LiAlH2 (space group Cmcm) was studied in WC, where its D(E) averaged from about 0.2 eV below to about 0.2 eV above EF equals 0.074 states/eV per atom.
FeSi-type ruthenium monosilicide (space group P213) (-3% (111) biaxial strain) was studied in GAM, where its strain energy equals 41.91 meV/atom and its average in-plane stress (σxx + σyy)/2 (tensile > 0) equals -17.98 GPa.
Within r²SCAN, FePtF6 (space group R-3) (using the CuPtF6 cell parameters) is found to have a magnetic moment of 0.50 Bohr magnetons per atom.
InGa2SbN4 (space group R3m) was studied in GFN1-xTB (tight binding) (remark: without LO-TO splitting), where its highest phonon wavenumber at q = 0 (without LO–TO splitting) equals 579 cm^-1.
Within DFT-LDA, Cu2InGaSe4 (space group I-42m) is found to have a lowest q = 0 optical phonon frequency ν_opt (minus sign if imaginary) of 57.21 cm^-1.
HfCuGa (space group P-6m2) was studied in GGA-PBEsol, where its mean atomic volume equals 15.8 Å³/atom.
Within AM05, Cs4K2Rb2Se3S (space group Fmm2) (remark: doubtful: it includes the strain energy of another functional's geometry) is found to have a formation energy per atom of -1.01 eV per atom.
Ta3V2N5 (space group P-6m2) was studied in GGA-PBEsol, where its formation energy per atom equals -1.29 eV per atom.
GaAl2P3 (space group I-4m2) (+2.4% uniaxial deformation along [001], cell otherwise fixed) was studied in MACE-MPA-0+D3(BJ) (machine-learned potential), where its strain energy equals 4.719 meV/atom and its uniaxial tensile stress (negative in compression) equals 3.121 GPa.
FeCdSn2SbAs3 (space group Cm) was studied in r²SCAN (remark: not the ground state), where its D(E) averaged from about 0.2 eV below to about 0.2 eV above EF equals 0.112 states/eV per atom, its near-EF spin polarization equals 9.22 % and its largest atomic spin magnetic moment equals 3.259 μ_B.
RbTaOI4 (space group C2) was studied in MVS (remark: doubtful), where its hole effective mass mh* harmonically averaged over directions equals 0.925 m₀.
Nb2TiMo (space group Cmm2) (using the Nb2WMo cell parameters) was studied in rev-vdW-DF2, where its D(E) averaged from about 0.2 eV below to about 0.2 eV above EF equals 1.310 states/eV per atom and its average vF equals 3.431 10⁵ m/s.